Task: estimate the r2SCAN result for rhombohedral MnBi2FeO6 (No. 148).
Answer: mean atomic volume 11.9 Å³ per atom

Q: What does HSE06 give for the (110) surface of Zr8N2O3 (C2/m) (16.4 Å film) (remark: doubtful: it includes the strain energy of another functional's geometry)?
A: The surface energy per unit area is 2.10 J m⁻².

Q: What does HSE06+D3(BJ) give for oxygen incorporated on the fluorine sublattice (site 1 of 4) in monoclinic Au3F8 (No. 14) (6.25% O doping)?
A: The DOS near E_F (about ±0.4 eV) is 0.128 states/eV per atom.

Q: What does PBEsol give for trigonal Nb3V8Mo (No. 156)?
A: The DOS near E_F (about ±0.4 eV) is 0.881 states/eV per atom.

Q: What does mBEEF give for the (100) surface of Hf3Al2 (P42/mnm) (15.0 Å film) (remark: doubtful: it includes the strain energy of another functional's geometry)?
A: The surface energy per unit area is 2.01 J m⁻².

Task: estimate the r2SCAN+D4 result for monoclinic Ga2Si2O7 (No. 12).
Answer: hole effective mass (harmonic mean over directions) 1.601 mₑ

Q: What does MACE-MPA-0 (machine-learned potential) give for a neutral titanium monovacancy (site 1 of 2) in rhombohedral Ti6NbMoC4 (No. 160) (24-atom supercell, referenced to the pure elements)?
A: The energy of formation is 3.93 eV.

Q: What does PET-MAD-S 1.6 (machine-learned potential) give for VWMoPd (I4mm)?
A: The speed of sound (shear waves, polycrystal) is 2.388 km/s and the θ_D^el is 323.7 K.

Q: What does r2SCAN+D3(BJ)-ATM give for a tetragonal Cs2VF4(001) slab (No. 139) (d_slab = 21.9 Å) (remark: not the ground state)?
A: The total magnetic moment per atom is 0.43 μB/atom.

Task: estimate the MACE-MPA-0 (machine-learned potential) result for tetragonal CrFeCo2 (No. 119).
Answer: mean atomic volume 10.9 Å³ per atom

Q: What does HISS give for the (100) surface of Li2EuGeS4 (I-42m) (16.2 Å film)?
A: The largest atomic spin magnetic moment is 6.946 μB.

Q: What does SevenNet-l3i5+D3(BJ) (machine-learned potential) give for a neutral tin monovacancy in monoclinic Mg2SnGeN4 (No. 7) (32-atom supercell, referenced to the pure elements)?
A: The energy of formation is 8.86 eV.

Q: What does PBEsol give for cadmium incorporated on the niobium sublattice in D022 niobium trialuminide (20% Cd doping)?
A: The DOS near E_F (about ±0.4 eV) is 0.344 states/eV per atom.

Task: estimate the SCAN+rVV10 result for tetragonal RbKNaReO4 (No. 82).
Answer: heat of formation -1.81 eV atom⁻¹

Task: estimate the PBEsol result for Ba2Bi (I4/mmm).
Answer: DOS near E_F (about ±0.2 eV) 0.669 states/eV per atom

Task: estimate the r2SCAN result for a tetragonal AgCuIn2S4(100) slab (No. 121) (d_slab = 11.3 Å).
Answer: surface energy per unit area 0.98 J m⁻²